DFT results

r²SCAN+D3(BJ) gives C8H4As2 [P21/c] (at 2 GPa) a hole mass (harmonic mean over directions) of 0.926 m_e.

DFT-HSE06 predicts that Cs3PoF [Pm-3m] has a calculated band gap of 2.43 eV.

DFT-PBEsol predicts that Ca8Zn6CdSn [Cmmm] has a volume of 24.6 Å³/atom.

PET-OMat-S (machine-learned potential) gives Nb4CoNi3Ge4 [I-42m] a bulk modulus of 184 GPa.

DFT-r2SCAN gives ordered Hf0.25Ti0.75Si [Pmmm] (uniaxial strain ε = -3% along [100]) a calculated band gap of 0.00 eV.

DFT-r2SCAN predicts that Cs2NiBrCl5 [I4mm] ((001) biaxial strain, ε = +2.4%) (remark: doubtful) has a mean electron mass of 1.10 m_e.

DFT-r2SCAN predicts that CuGe2As3 [Cc] (at p = 1.5 GPa) has a volume of 21.5 Å³/atom.

DFT-HSE06 gives Pr2CuN3 [Immm] a net moment of 0.62 μB/atom.